Simulation summary

According to rev-vdW-DF2, the reaction Al(EtCp)I* → Al(EtCp)* + I* on Al-terminated Ni2Al3(10-11) has a breaking Al-I bond distance at the TS of 3.05 Å, a magnitude of the TS imaginary frequency with the slab atoms held fixed of 7 1/cm, a Bader charge on the adsorbate in the transition state (net) of -1.79 e and a ZPVE correction to the forward barrier height of 0.00 eV.

According to rev-vdW-DF2, the reaction AlI3* → AlI2* + I* on Al-terminated θ-CuAl2(001) precovered with 2.2 hfac per nm² (1.83 nm² cell, hfac: hexafluoroacetylacetonate) (remark: the layer has a lower arrangement that the search missed; the surface itself rearranges; the layer rearranges into a lower form than its reference; the search may have missed a lower arrangement of the layer; the barrier may be too low, as DFT didn't follow the whole path) has a breaking Al-I bond distance at the TS of 3.07 Å, a magnitude of the TS imaginary frequency with the slab atoms held fixed of 41 1/cm, a Bader charge on the adsorbate in the transition state (net) of -0.91 e and a ZPVE correction to the forward barrier height of -0.03 eV.

At the rev-vdW-DF2 level, I loss from AlI₃* to give AlI₂* and I* on the Al-terminated (110) facet of Al₃Ti already carrying 17.9 Ti adatoms per nm² (lateral cell area: 1.4 nm²) (remark: the surface itself rearranges; the program warned about an electronic state; the saddle is mainly another motion than the bond's breaking; further bonds break past the saddle) shows a breaking Al-I bond distance at the TS of 3.18 Å, a magnitude of the TS imaginary frequency with the slab atoms held fixed of 32 1/cm and a ZPVE correction to the forward barrier height of -0.01 eV.